Computed values

YFePdSi2 (I-4m2, No. 119), (100) slab, 11.8 Å film | HISS (remark: doubtful) | work function: 4.23 eV
PdNiSn (P21/m, No. 11), (001) slab, 12.4 Å film | HSE | average DOS within approximately ±0.2 eV of the Fermi level: 0.298 states/eV per atom
Fe2Ir (C2/m, No. 12), (001) slab, 5.8 Å film | SevenNet-0 (machine-learned potential) | surface energy σ: 1.81 J/m2
Sn8Ge7Si (P1), Al substituting for Ge (site 6 of 7), 1 in 14 | r²SCAN+SOC | average DOS within approximately ±0.4 eV of the Fermi level: 0.132 states/eV per atom
Ni2AgSi (P4/mmm, No. 123) | GGA-PBEsol (remark: without LO-TO splitting) | top zone-centre optical mode: 356 cm-1
cinnabar-type CdTe (P3121), Ca substituting for Cd, 8.33% Ca | r²SCAN | a-axis length: 4.537 Å | unit-cell parameter c: 10.59 Å | average distance from the dopant site to its 4 nearest neighbors: 3.130 Å | per-atom volume change ΔV/V_0: 0.350 %
Ga4NPAs2 (P-4m2, No. 115), neutral N self-interstitial, 32-atom cell | HSE | calculated largest energy gap near the Fermi level: 0.961 eV | calculated energy of the lowest unoccupied state relative to the highest occupied state: 0.961 eV | total magnetization of the cell: 1 Bohr magnetons | highest spin moment of any atom: 0.233 Bohr magnetons
palladium diselenide (PdSe2) (Pa-3, No. 205), Mg atom occupying a Pd lattice site, 1 in 8 | DFT-LDA | average DOS within approximately ±0.4 eV of the Fermi level: 0.537 states/eV per atom
MgPt2In, (100) thin film, about 8 Å thick ({110} on the underlying tetragonal axes), with Sn for the outermost In | GGA-PBEsol | average nearest-neighbor distance ⟨d_NN⟩: 2.721 Å | vertical height h between the lowest and highest atoms: 6.789 Å | nearest-neighbor distance between a substituted site and the rest of the film: 2.695 Å
ZrTeHI (R3m), sheet, 1 layer | r²SCAN+D3(BJ) | average electron effective mass: 1.26 m0
MgCdHgS3 (Imm2, No. 44) | GGA-PBEsol | average volume per atom: 24.1 Å³/atom
Ti4MoN4 (I4/m, No. 87), (100) slab, 9.9 Å film | HSE | work function: 2.85 eV
K2S2O5 (P21/m, No. 11) | GGA-PBEsol | E_form: -1.66 eV per atom [experiment: formation enthalpy = -362.6 kcal/mol, or -1.747 eV/atom (298 K)]
Ca2Ni2Zn (Immm, No. 71) | HSE | average DOS within approximately ±0.4 eV of the Fermi level: 0.362 states/eV per atom
chromium selenide bromide (CrSeBr) (P3m1, No. 156) | DFT-LDA | magnetic moment per atom: 1.00 μB/atom
ordered In0.5Ga0.5P (P-4m2, No. 115), neutral P-on-In antisite defect (site 1 of 2), 32-atom cell | HSE (remark: doubtful: the cell, or its vacuum, may be too small for this result) | calculated largest energy gap near the Fermi level: 0.958 eV | calculated energy of the lowest unoccupied state relative to the highest occupied state: 0.958 eV [experiment: In0.5Ga0.5P (phase not stated): band gap = 1.83 eV (p-type layer in tandem cell)]